clean Cu$_2$O(111), ordered monolayer of the alcohol C12H26O (R-OH → RO* + H*, R = dodecyl, H* on a surface anion), 3.23 × 10¹⁴ molecules/cm², 1 per cell; optB88-vdW on rev-vdW-DF2 geometries (remark: not checked against measurements; a non-stoichiometric surface may be more stable; protons moved, so the layer isn't quite the equation's product; includes a rearrangement of the surface); monolayer formation energy per molecule from the uncoated substrate and the vapor (negative values favorable) -2.52 eV
an O vacancy in amorphous InGaZnO4 (cooled at 270 K/ps), 168-atom sample no. 6, Fermi level at the conduction band minimum, against ½O2; DFT-HSE06 (remark: a learned potential made the glass; not checked against measurements); site-minimum formation energy, charge +2 1.96 eV; site-minimum formation energy, charge 0 2.32 eV
freestanding (001)-oriented HfO$_2$ thin film 6 cation layers thick, cut from the ferroelectric orthorhombic Pca2_1 phase, polar axis c, 1×2 cell, with 2 × (OH⁻ added on the positive face and H⁺ added on the negative face), doped with 1 Si for Hf per 52 Å² cell, dopants in the middle layers; LDA on r²SCAN+rVV10 geometries (remark: not checked against measurements); solution energy with α-cristobalite consumed and monoclinic HfO$_2$ released 1.292 eV per Si
SiH4 adsorbed on InP(100)-(2×2), ending in P dimers with one H each, coverage 0.72 per nm², intact; HSE06-D3//r²SCAN+rVV10 (remark: not checked against measurements); adsorption energy, defined as E(adsorbate/surface) − E(surface) − E(free adsorbate) -0.40 eV
HfO$_2$ on Si(001) with a nitrided SiO$_2$ interfacial layer, Si atom (bonded to 4 O at 1.60 to 1.62 Å; 1.6 Å into the amorphous SiO2 from the Si/SiO2 interface at the channel's lower face) in a stack; DFT-HSE06 (remark: one small model of the interface); IAO partial charge on Si in the ground state 1.83 e
alpha-quartz silica, defect pair of a sulfur-on-oxygen substitution and an oxygen monovacancy, spin-polarized, total moment 0 μB at charge state 0 and 1 μB at charge state -1; HISS (remark: the same atoms are lower as another defect; such values missed their lab check); Franck–Condon relaxation energy in charge state 0 after a vertical transition from charge state -1 1.82 eV; Huang–Rhys S of the final charge state 0 after a vertical transition at the geometry of charge state -1 62; effective vibrational quantum ħΩ at charge 0 along the generalized coordinate Q between charge states 0 and -1 25 meV; effective vibrational quantum ħΩ at charge -1 along the generalized coordinate Q between charge states 0 and -1 26 meV; luminescence band width at 0 K for capture of a hole by the defect with charge -1 0.65 eV
clean (111) surface of iridium, F atom (bonded to C; one of 6 alike) of intact adsorbed hexafluorobutadiene, θ = 0.98 nm⁻²; r²SCAN ΔSCF on r²SCAN+rVV10 geometries (remark: its lab check passed, but had no case like this); F 1s core-level binding energy relative to E$_F$ (calibrated against one experimental peak) 685.17 eV
a-In–Ga–Zn–O with cation ratio In:Ga:Zn = 1:1:2, Zn atom (bonded to 4 O; 3.12 Å from the defect) at an O vacancy (charge 0; the missing O was bonded to 2 In and 1 Ga; nearest metals In at 2.0 Å, In at 2.4 Å, Ga at 2.6 Å, Zn at 3.1 Å and In at 3.8 Å); DFT-r2SCAN (remark: not checked against measurements; a learned potential made the glass; with the core hole its sign may differ); initial-state Zn 1s core-level binding energy shift relative to the Zn average in the defect-free film -0.13 eV; Zn 1s binding energy shift without final-state effects, relative to the same atom in the absence of the defect -0.03 eV